low-density amorphous InGaZnO₄ (5.24 g/cm³), In atom (bonded to 6 O; 3.91 Å from the defect) at an O vacancy (charge 0; the missing O was bonded to 1 In, 1 Ga and 2 Zn; nearest metals Ga at 1.5 Å, In at 1.9 Å, Zn at 2.4 Å, Zn at 2.5 Å and Zn at 3.6 Å) / DFT (r2SCAN) (remark: such values missed their lab check, which had only other elements; a learned potential made the glass) / quadrupole coupling C_Q of ¹¹⁵In: -260 MHz / field-gradient asymmetry η: 0.78